Simulation summary

When the bond scission step CF3C(O)CHC(CF3)O* → CF3C(O)CC(CF3)O* + H* on Rh(100) (hfac: hexafluoroacetylacetonate) is calculated with optB88-vdW//rev-vdW-DF2 (remark: not checked against measurements), the reaction energy (each species adsorbed separately) is -0.17 eV.